Crystal, Space group, System, Method, Remark, Result
"Si₀.₅Ge₀.₅(100) with all dimers as OH–Si–Ge–H, alternating in orientation along the row", -, "surface Si atom (bonded to H, Si and 2 Ge; 1.6 Å below the adsorbate-free surface's top heavy atom) beside reacted SiHMe3 (split into C3H10OSi (with OH from the slab, with no bond to the surface) and H (on Si)), adsorbed at an areal density of 0.82/nm²", r2SCAN on r2SCAN+rVV10 geometries, one random arrangement of the alloy; other products may be lower, "ground-state Bader charge of Si 0.86 e; QTAIM charge of Si in the presence of the core hole, including the hole's charge -0.26 e"
amorphous In-Ga oxide (In:Ga = 1:1), -, "In atom (with a share of the trapped electrons; neighbours O at 2.14, 2.18, 2.20 and 2.51 Å; nearest metal Ga at 2.67 Å; 1.65 Å from the defect) at an O vacancy (charge 0; the missing O was bonded to 1 In and 2 Ga; nearest metals Ga at 1.5 Å, In at 1.6 Å, Ga at 2.6 Å, Ga at 3.3 Å and In at 3.4 Å)", r2SCAN ΔSCF, not checked against measurements; a learned potential made the glass, In 3d XPS binding energy shift vs. the mean over In atoms in the defect-free film -0.02 eV
amorphous 2:1:2 indium-gallium-zinc oxide, -, "Zn atom (bonded to 4 O at 1.93 to 2.29 Å), sample 7, generated by quenching, no defect introduced", HSE06 on r2SCAN geometries, such values missed their lab check; a learned potential made the glass, nuclear quadrupole coupling constant C_Q of ⁶⁷Zn 35.4 MHz
beta-gallium sesquioxide, -, "substitutional titanium on the gallium site neighboring hydrogen at an interstitial site, charge +1, spin 1/2, on the Ga site with 6 O at a mean 2.00 Å, about C1 symmetry, nucleus: Ga with 6 O at 1.92 to 2.13 Å, 3.19 Å from the atom with the most spin", HSE06, the isotropic part lacks core polarization, smallest-magnitude principal value of the ⁶⁹Ga hyperfine tensor 49.3 MHz; ⁶⁹Ga principal hyperfine coupling constant (second largest in magnitude) 49.7 MHz; largest-magnitude principal value of the ⁶⁹Ga hyperfine tensor 52.0 MHz
IrSi, Pnma, W on Si's site, RPBE on r2SCAN geometries, not checked against measurements, solution energy of W relative to bulk W and bulk Si 2.28 eV
TiSi2, Fddd, "randomly placed Zr atoms on Ti sites, 24.8 per 100 lattice sites, or 74% of the Ti sites", PBEsol, -, minimum interatomic distance r_min for Ti-Ti pairs 3.26 Å; closest Ti···Zr contact 3.24 Å; closest Ti···Si contact 2.56 Å; minimum interatomic distance r_min for Zr-Zr pairs 3.24 Å; closest Zr···Si contact 2.63 Å; minimum interatomic distance r_min for Si-Si pairs 2.50 Å
amorphous Ga-Zn oxide (Ga:Zn = 1:2), -, "O atom (neighbours Ga at 1.86 Å (which has 4 O), Zn at 1.88 Å (4 O), Zn at 2.00 Å (4 O)), defect-free, quenched sample 2, 1 eV broadening, energy scale calibrated to ZnO's measured peak", r2SCAN with a full core hole, not checked against measurements; a learned potential made the glass, peak absorption cross section at the oxygen K edge (1st peak out of 2) 1.06 Mb; O K-edge absorption cross section at the 2nd of 2 peaks 0.43 Mb
Co(0001) (clean surface), -, "C atom (in CH3; bonded to 3 H, and to 3 Co of the surface) of the adsorbed product of the step AlMe3 → AlMe2* + Me*, adsorbed at an areal density of 1.19/nm²", PBEsol ΔSCF on r2SCAN+rVV10 geometries, "its lab check passed, but had no case like this; the product may have lower forms", "EB(C 1s) (EF = 0, calibrated to one experimental line) 283.91 eV"
"(2×1) Ge(100) with H on every dimer atom, one each", -, "etch step (*Ge)2GeBr2 + Br(g) → (*Ge)GeBr3 + *Ge• (Br• breaking the Ge-Ge back bond; once the site has reacted with 1 HBr), surface unit cell of 1.28 nm²", r2SCAN+rVV10, this method missed its lab check on barriers; a barrierless path may exist; its electronic state is in doubt; semilocal DFT tends to lower or remove radicals' barriers; the path was followed in a higher electronic state; the saddle covers only part of the step; without the halogen atom's spin-orbit coupling, ETS − E_separated reactants -1.13 eV
interstitial O in the subsurface region of the Si-terminated MnP-type RhSi(011) surface, -, "cell axes ordered b < a < c, 10.1 atoms/nm² of O (8 per cell), weakest-bound adatom at its most stable site no deeper than 2.15 Å, remaining adatoms on the surface", r2SCAN+rVV10 on rescaled rev-vdW-DF2 geometries, "the same calculation in rev-vdW-DF2 missed its lab check on pure metals; the layer reconstructs the surface, and other reconstructions may be lower; a whole plane shifted sideways, so it may depend on the slab's size; metastable, as a structure with a displaced host atom lies lower; reference state: metastable, as a structure with a displaced host atom lies over 1 eV lower", energy with respect to surface-adsorbed O 0.63 eV
hafnium zirconate, Pc, "nitrogen at an interstitial site, spin-polarized, total moment 0 μB at charge state +3 and 1 μB at charge state +2, not the lowest-energy structure but a metastable one at charge state +3", DD-r2SCAN, -, offset ΔQ of the potential energy curve minima for charge states +3 and +2 2.81 amu^½ Å; maximum atomic displacement between charge states +3 and +2 0.33 Å
wurtzite ZnO co-doped with Li (8.33% of cation sites) and Y (8.33% of cation sites), -, "stress-free, Zn₄₀Li₄Y₄O₄₈ SQS supercell, one configuration, monodomain", r2SCAN+rVV10, not checked against measurements, stiffness tensor element c11 175 GPa; stiffness tensor element c12 112 GPa; stiffness tensor element c13 102 GPa; stiffness tensor element c33 161 GPa; stiffness tensor element c44 33 GPa
interstitial O near the interface of SiO2 on Si0.75Ge0.25(001) strained to Si, -, "0.8 Å into the Si0.75Ge0.25 from interface 2, bonded to 2 Si at charge 0, bonded to 2 Si at charge -2", HISS, one site in one model; a metastable level in HSE06; its rebonding leaves an atom further out short of a bond; the same calculation in HSE06 missed its lab check, (-1/-2) charge transition level above the VBM of Si₀.₇₅Ge₀.₂₅ 0.76 eV
ZrSiO4, I41/amd, "La on Zr's site next to a vacancy of O, charge +2, spin 1/2, about C1 symmetry, nucleus: O with 1 Si at 1.65 Å and 2 Zr at 2.19 to 2.29 Å, 2.29 Å from the atom with the most spin", r2SCAN on HSE06 geometries, the defect's images may have set the spin's place; in a test radical the isotropic part was over 25% off the all-electron value, isotropic hyperfine parameter a for ¹⁷O -58.7 MHz; ¹⁷O dipolar hyperfine coupling T (A∥ = a_iso + 2T) -49.7 MHz
"4H-SiC:O (P63mc, 1.56% of Si sites, [O] = 7.6×10²⁰ cm⁻³)", -, "supercell with periodic neutral dopants, hexagonal site, 4 nearest-neighbour C, lattice vectors of the undoped host (r2SCAN), site symmetry m, scalar-relativistic (no SOC)", r2SCAN, "not checked against measurements; another form is close in energy, and other methods may prefer it; other states lie between the host-like edges", "calculated Eg(doped) − Eg(undoped), taken between host-like band edges 0.002 eV"
rutile germanium(IV) oxide, P4₂/mnm, "substitutional silver on the germanium site, charge 0, spin 1/2, about D2h symmetry, nucleus: O with 3 Ge at 1.86 to 1.89 Å, 4.38 Å from the atom with the most spin, mean of 2 alike", HSE06, -, oxygen-17 hyperfine interaction tensor eigenvalue closest to zero -9.32 MHz; principal component of A(¹⁷O) with the second-largest magnitude -9.35 MHz; largest-magnitude principal value of the ¹⁷O hyperfine tensor -21.5 MHz; core spin-polarisation contribution to A_iso(¹⁷O) 3.02 MHz